Computed values

We ran DFT-PBEsol on BaPtP (P2_13) (+1.5% uniaxial deformation along [111]) and found that its electronic DOS in a window of about ±0.4 eV centered on the Fermi energy is 0.406 states/eV per atom, its E_strained − E_unstrained is 1.619 meV per atom and its σ (uniaxial, tension positive) is 1.563 GPa.